transition-state theory on r2SCAN+rVV10 run on α-cristobalite SiO₂(101) with a single-silanol density of 4.9 nm⁻², reaction O-H* + Ta(NtBu)(NMe2)3 → O-Ta(NtBu)(NMe2)2* + HNMe2 (first ligand exchange), A_cell = 1.63 nm² (remark: this method missed its lab check on barriers; a barrierless path may exist; a lower path may exist) finished: common logarithm of the rate coefficient in s⁻¹ for reaction from the adsorbed state at T = 100 °C = 11.8, common logarithm of the rate coefficient in s⁻¹ for reaction from the adsorbed state at T = 200 °C = 11.9, common logarithm of the rate coefficient in s⁻¹ for reaction from the adsorbed state at T = 300 °C = 12.0, common logarithm of the rate coefficient in s⁻¹ for reaction from the adsorbed state at T = 400 °C = 12.1